Computed values

crystal & theory & remark & result \\
\hline
amorphous Ge40S60 & r2SCAN+rVV10 & a learned potential made the glass & density 3.140 g/cm³; Young's modulus 25.5 GPa; mean coordination 2.75; mean bond length 2.272 Å; formation energy -0.247 eV/atom \\
amorphous Fe39Co31B30 & r²SCAN & a learned potential made the glass & density 7.531 g/cm³; mean coordination 12.0; mean bond length 2.384 Å; formation energy -0.0299 eV/atom \\
Hf$_{0.44}$Zr$_{0.32}$Al$_{0.16}$Ta$_{0.08}$O$_{1.96}$ glass & r2SCAN+rVV10 & a learned potential made the glass & density 7.288 g/cm³; Young's modulus 150 GPa; mean coordination of the cations 6.20; mean bond length 2.073 Å; formation energy -3.57 eV/atom \\
amorphous Hf62Zr38 oxide & r2SCAN+rVV10 & a learned potential made the glass & density 7.869 g/cm³; Young's modulus 141 GPa; mean coordination of the cations 6.45; mean bond length 2.116 Å; formation energy -3.69 eV/atom \\
amorphous Ge33S67 & a learned potential & - & density 2.486 g/cm³; number density 32.94 atoms/nm³; mean coordination 2.665 \\
Ga$_{0.91}$Zn$_{0.09}$O$_{1.45}$ glass & r2SCAN+rVV10 & a learned potential made the glass & density 5.347 g/cm³; Young's modulus 119 GPa; mean coordination of the cations 4.69; mean bond length 1.907 Å; formation energy -1.97 eV/atom \\
Hf$_{0.73}$Ti$_{0.15}$Si$_{0.12}$O$_2$ glass & r2SCAN+rVV10 & a learned potential made the glass & density 7.696 g/cm³; Young's modulus 128 GPa; mean coordination of the cations 5.96; mean bond length 2.046 Å; formation energy -3.55 eV/atom \\
amorphous Zn62Sn33W5 oxide & r2SCAN+rVV10 & a learned potential made the glass & density 6.145 g/cm³; Young's modulus 101 GPa; mean coordination of the cations 4.89; mean bond length 2.012 Å; formation energy -1.70 eV/atom \\
Zr$_{0.61}$Y$_{0.24}$Hf$_{0.15}$O$_{1.88}$ glass & r2SCAN+rVV10 & a learned potential made the glass & density 6.122 g/cm³; Young's modulus 140 GPa; mean coordination of the cations 6.60; mean bond length 2.177 Å; formation energy -3.73 eV/atom \\
S$_{0.67}$Sb$_{0.33}$ glass & r2SCAN+rVV10 & a learned potential made the glass & density 3.789 g/cm³; Young's modulus 19.9 GPa; mean bond length 2.448 Å; formation energy -0.140 eV/atom \\
Ni$_{0.56}$Ta$_{0.33}$Si$_{0.11}$ glass & r²SCAN & a learned potential made the glass & density 12.07 g/cm³; mean coordination 12.2; mean bond length 2.649 Å; formation energy -0.250 eV/atom \\
amorphous Sb37Ge24S39 & r2SCAN+rVV10 & a learned potential made the glass & density 4.507 g/cm³; Young's modulus 29.2 GPa; mean coordination 2.91; mean bond length 2.540 Å; formation energy -0.0857 eV/atom \\
In$_{0.46}$Zn$_{0.32}$Sn$_{0.22}$O$_x$ glass & r2SCAN+rVV10 & a learned potential made the glass & density 6.434 g/cm³; Young's modulus 99.6 GPa; mean coordination of the cations 5.16; mean bond length 2.089 Å; formation energy -1.71 eV/atom \\
Co$_{0.6}$P$_{0.2}$Zr$_{0.15}$Si$_{0.05}$ glass & r²SCAN & a learned potential made the glass & density 7.507 g/cm³; mean coordination 11.7; mean bond length 2.594 Å; formation energy -0.394 eV/atom \\
amorphous Co56B24Hf20 & r²SCAN & a learned potential made the glass & density 10.44 g/cm³; mean bond length 2.512 Å; formation energy -0.201 eV/atom \\
W$_{0.72}$Ti$_{0.22}$Co$_{0.06}$ glass & r²SCAN & a learned potential made the glass & density 15.04 g/cm³; mean coordination 12.8; mean bond length 2.868 Å; formation energy 0.279 eV/atom \\